DFT results

1. Q³ α-cristobalite SiO2(101) surface (4.9 SiOH nm⁻²), band of the O-H stretch of hydrogen-bonded OH bonded to Si (the higher in wavenumber of 2 such; one mode per cell) at the reacting site after the step O-H* + Mo(NMe2)4 → O-Mo(NMe2)3* + HNMe2, 1.6 nm² cell: r2SCAN+rVV10 (remark: the product may have lower forms) mean length of the stretching bonds 0.976 Å, Cartesian force constant between the bond's two atoms (along the bond) 43.6 eV/Å², hydrogen-bond length from H to O 2.04 Å
2. Si(001)-(2×1) slab with the remaining surface sites passivated by hydrogen, band of the antisymmetric Si-H stretch of SiH3 bonded to Si (mixed with the antisymmetric Si-H stretch of SiH3 bonded to C; one mode per cell) at the reacting site after the step Si2H6(g) → SiH3* + SiH3* (at the two atoms of one dimer (bare Si and bare C)), 2.4 nm² cell: r2SCAN+rVV10 (remark: the product may have lower forms) mean length of the stretching bonds 1.485 Å, Cartesian force constant between the bond's two atoms (along the bond) 16.6 eV/Å², share of the named motion in the band 51 %
3. hydroxylated m-HfO2(-111) with 2.3 terminal and 2.3 bridging OH groups per nm², band of the Ta-Cl stretch of Cl bonded to Ta (one mode per cell) at the reacting site after the step O-H* + TaCl5 → O-TaCl4* + HCl, 1.3 nm² cell: r2SCAN+rVV10 (remark: the product may have lower forms) mean length of the stretching bonds 2.326 Å, Cartesian force constant between the bond's two atoms (along the bond) 11.8 eV/Å²
4. β-Si3N4(0001) functionalized with NH2 at 6.0/nm² and NH at 6.0/nm², band of the N-H stretch of weakly hydrogen-bonded NH2 bonded to Si (one mode per cell) at the reacting site before the step N-HfCl2(NH2)* + NH3 → N-HfCl(NH2)2* + HCl (earlier: HfCl4 binds at N-H and loses Cl as HCl, then NH3 replaces the grafted group's Cl with NH2, releasing HCl), 1.5 nm² cell: DFT (PBEsol) mean length of the stretching bonds 1.038 Å
5. amorphous InGaZnO4 with 6.9 OH per nm², band of the antisymmetric Ga-O stretch of OH bonded to Ga and W (mixed with the skeletal bend at W bonded to four F and three O; symmetric W-O stretch of OH bonded to Ga and W; one mode per cell) at the reacting site after the step O-WF5* + H2O → O-WF4(OH)* + HF (earlier: WF6 binds at O-H and loses F as HF), 1.2 nm² cell: rev-vdW-DF2 (remark: one small patch, and a learned potential made the glass; the product may have lower forms) mean length of the stretching bonds 1.969 Å
6. bare Ru(0001), band of the antisymmetric C-H stretch of CH3 bonded to C (4 modes per cell) at the reacting site after the step ZnEt* → Zn* + Et* (earlier: ZnEt2 dissociates at its bond to Et), 1.0 nm² cell: r2SCAN+rVV10 (remark: the product may have lower forms) mean length of the stretching bonds 1.093 Å, Cartesian force constant between the bond's two atoms (along the bond) 29.8 eV/Å²
7. surface-hydroxylated α-Al2O3(0001) with bridge-bonded OH at an areal density of 15.3 nm⁻², band of the symmetric Si-C stretch of CH3 bonded to Si (one mode per cell) at the reacting site before the step O-SiMe3* + Al2Me6 → O-Al2Me5* + SiMe4 (earlier: SiMe3(NMe2) binds at O-H and loses NMe2 as HNMe2), 1.4 nm² cell: r2SCAN+rVV10 mean length of the stretching bonds 1.882 Å, Cartesian force constant between the bond's two atoms (along the bond) 13.7 eV/Å², share of the named motion in the band 61 %